Calculated properties

## methylated amorphous SiO2 (a model of SiOCH), with 2.8 Si-CH3 and 1.4 OH per nm², reaction O-[C5H10F3Si]* + Ru(EtCp)2 → O-Ru(EtCp)* + [C5H10F3Si]EtCp (Ru(EtCp)2 = bis(ethylcyclopentadienyl)ruthenium) at a full inhibitor layer of (dimethylamino)dimethyl(3,3,3-trifluoropropyl)silane (bound by SiMe2(C2H4CF3)(NMe2) + H* → SiC5H10F3* + C2H7N; 0.7 per nm²), 1.45 nm² cell
r2SCAN+rVV10 results
remark: not checked against measurements; a higher saddle may lie on the way; from a constrained structure, not a true saddle; one patch of a glass that a learned potential made; the slab may have a lower form
transition-state energy (relative to the separated reactants): 2.71 eV
activation barrier (from the adsorbed state): 3.42 eV